Calculated properties

Formula; Space group; Theory; Remark; E_f [eV atom⁻¹]
orthorhombic TiZr7Si4; Amm2; TM; doubtful: it includes the strain energy of another functional's geometry; -0.87
tetragonal CeSbTe; P4/nmm; PBEsol; -; -1.12